At the DFT (LDA) level, Ge1 Rh2 Si1 Sr1 [I4mm] shows a density of states within about 0.4 eV of the Fermi energy of 0.363 states/eV per atom.

According to DFT-PBEsol, Ni2 Si2 Yb1 (100) [I4/mmm] (7.8 Å thin film) has a surface energy of 1.81 J/m2.

At the DFT (r2SCAN) level, a neutral missing gold atom in Au4 Pt5 [I4/mmm] (27-atom supercell) shows a density of states within about 0.4 eV of the Fermi energy of 0.966 states/eV per atom.

At the r2SCAN+rVV10 level, Br7 Mn2 Rb3 (001) [I4/mmm] (13.6 Å thin film) (remark: not the ground state) shows a valence band maximum below the vacuum level of 4.53 eV.

According to DFT (r2SCAN), neutral hydrogen at an interstitial site in Br6 Ca1 Na2 Sn1 [R3] (30-atom supercell) has a maximum displacement of a host atom from its unrelaxed position of 0.448 Å.

At the SevenNet-0 (machine-learned potential) level, Al2 P1 Sb1 [Fdd2] shows an average volume per atom of 24.8 Å³/atom.

At the SCAN+rVV10 level, Fe1 Sb1 Se1 (100) [P2₁/c] (11.3 Å thin film) shows a computed energy band gap of 0.16 eV.

According to DFT (LDA), a neutral gallium-on-indium antisite (site 1 of 2) in Ga1 In3 N6 Sc2 [C2/m] (36-atom supercell) has a computed largest gap near E_F of 0.522 eV and a computed E_LUMO − E_HOMO of 0.522 eV.

According to r2SCAN+rVV10+SOC, La2 N2 Pt1 (001) [I4/mmm] (12.6 Å thin film) has a surface energy of 1.64 J/m2.

At the DFT (r2SCAN) level, Ba3 Ca1 O6 Sr2 [C2] shows a directionally averaged hole effective mass (harmonic mean) of 2.078 m_0 and a ΔH_mix relative to Sr₅CaO₆ (C2/m) and Ba₅CaO₆ (C2/m) of 17.14 meV per atom.

According to r2SCAN+D3(BJ), Al1 Ga3 Se4 [P6₃mc] has a unit-cell parameter a of 3.751 Å and a lattice parameter c of 32.33 Å.

At the DFT (r2SCAN) level, a mercury substitutional on aluminum in Al1 Cu3 Ni4 [Pmm2] (1 in every 4 substituted) shows a density of states within about 0.4 eV of the Fermi energy of 0.799 states/eV per atom.

According to MS-B86bl, Al3 Ni1 Rh2 (110) [P4/mmm] (8.4 Å thin film) has a WF of 4.74 eV.

At the HSE03 level, a (110)-cut slab of LaSb (lanthanum monoantimonide) (thickness ≈ 15 Å, Gd substituted for the outermost La) shows a total magnetic moment per atom of 1.53 μB per atom.

According to DFT (r2SCAN), Al6 Mo1 Nb1 (010) [C2/m] (5.8 Å thin film) has a density of states within about 0.2 eV of the Fermi energy of 0.323 states/eV per atom and a largest on-site spin moment of 0.000 μB.

According to DFT-PBEsol, Cd3 S2 Te3 Zn2 [R3m] has a lowest optical-branch frequency at the BZ center (negative for an imaginary mode) of 21.40 cm⁻¹.